First-principles data

rMS-RPBEl gives Sr substituting for La in CaLa2Cu3 (P4/mmm) (1 in 8) (remark: doubtful: it includes the strain energy of another functional's geometry) a substitution energy of 0.5 eV.